Simulation summary

Y3Pd2 (R-3) by DFT-r2SCAN → volume-specific absorption cross-section σ_abs/V of a small sphere in H₂O (400–700 nm) 25 μm²/μm³, volume-specific absorption cross-section σ_abs/V of a small sphere in H₂O (700–1350 nm) 5.6 μm²/μm³
triclinic Ac₂NiNpO₈ (P1̄) by r2SCAN+U → magnetization 0.065 T
orthorhombic Ag₂Ga₃Sn (Cmcm) by DFT-r2SCAN → mean Bader basin volume V_Bader of Ag 19.1 Å3, mean Bader basin volume V_Bader of Ga 17.8 Å3, mean Bader basin volume V_Bader of Sn 24.1 Å3
tetragonal CeFeRhSi₂ (I4̄m2) by DFT-r2SCAN → bare plasma frequency ω_pl 2.05 eV, root mean square (RMS) electron velocity on the Fermi surface 1.95 ×10⁵ m/s, product of resistivity and mean free path 26.0 ×10⁻¹⁶ Ω m², ω_p,min 1.79 eV, largest principal plasma frequency 2.48 eV, ρλ product along the best axis 18.2 ×10⁻¹⁶ Ω m²